Calculated properties

PBEsol+U predicts that GdCoSi3 (gadolinium cobalt silicide) (space group Fmm2) has a net magnetic moment of 1.4 μB/atom.

AM05 predicts that quaternary Heusler SnNiCoMn has a density of states within about 0.2 eV of the Fermi level of 0.874 states/eV per atom, a mean Fermi velocity of 3.250 10⁵ m/s, a spin polarisation near the Fermi level of -44.42 % and a largest spin moment on one atom of 3.318 μB.

PBEsol+SOC predicts that MoFeCoPb intermetallic (space group F-43m) has a net magnetic moment of 0.7 μB/atom.

r2SCAN+D3(BJ) gives SnS2 (tin sulfide) (space group R-3m) ((0001) plane strained biaxially by +1.6%) a lattice constant a of 3.718 Å, a lattice constant c of 52.93 Å, a density of 4.312 g/cm³, a mean distance to the nearest neighbour of 2.585 Å, a shortest distance from Sn to its first shell of neighbours of 2.585 Å and a longest distance from Sn to its first shell of neighbours of 2.586 Å. Measurements on unstrained SnS2 (P-3m1) find a density of 4.5 g/cm³ (288 to 298 K). Measurements on unstrained SnS2 (rhombohedral R-3m) find a = 3.64, c = 53 Å.